compound & case & method & remark & quadrupole coupling C_Q of ¹⁷O [MHz] \\
\hline
a-InGaZnO4 & O atom (bonded to 2 Ga and 1 Zn; 2.83 Å from the defect) at an O vacancy holding one H (charge -1; as H on metal; the missing O was bonded to 1 In and 3 Ga; nearest metals Ga at 2.0 Å, Ga at 2.2 Å, Ga at 2.5 Å, In at 2.5 Å and In at 2.9 Å) & LAK on r2SCAN geometries & such values missed their lab check; a learned potential made the glass; metals trap two of the electrons, and in HSE06 such forms are almost never as stable as charge +1 & 4.76 \\